DFT (PBE) gives Mg5ZnO6 in C2/m (+2% biaxial strain in the (001) plane) a unit cell dimension a of 10.19 Å, a lattice constant b of 3.076 Å, a c of 8.435 Å, a volumetric mass density of 3.933 g/cm^3, an average nearest-neighbor distance ⟨dNN⟩ of 2.104 Å and a minimum first-shell coordination distance d_min of O of 2.095 Å.
DFT (PBE) predicts that AgLiTaNbO6 in R3 (+1% uniaxial strain along [0001]) has a unit cell dimension a of 5.417 Å, a c of 14.20 Å, a volumetric mass density of 6.691 g/cm^3, an average nearest-neighbor distance ⟨dNN⟩ of 1.977 Å, a minimum first-shell coordination distance d_min of Li of 2.150 Å and a maximum distance from Li to its first-shell neighbors of 2.329 Å.